Calculated properties

PBE0-D3(BJ) run on gaseous AuF finished: interatomic distance between the central gold atom and the fluorine atom of the ligand = 1.927 angstrom, q_IAO of the central Au = 0.59 e, Q_Bader of the central Au = 0.56 e